{"formula": "HF-exposed a-HfO2 (initially 6.7 OH/nm²), HF uptake 5.0 nm⁻²", "case": "A = 1.20 nm² per surface cell", "xc": "r2SCAN+rVV10", "remark": "a rebuilt layer, which a real surface needn't reach; from a provisional projection; one patch of a glass that a learned potential made", "mean F-Hf ICOHP (added F bonded to 1 Hf) [eV]": -5.67, "mean F-Hf bond order ICOBI (added F bonded to 1 Hf)": 0.62}